When Pd2Si in P-62m is calculated with RPBE + defect scattering theory (remark: not checked against measurements; this defect holds the excess only below a site fraction of about 9e-04 at 400 °C; the crystal distorts easily, so it may depend on the cell; a host atom left its site as it relaxed; may depend on the cell's size; another form has nearly the same energy), the residual resistivity increase per atomic percent of excess Pd in the dilute limit, with Pd self-interstitials accommodating the off-stoichiometry is 139 micro-ohm cm.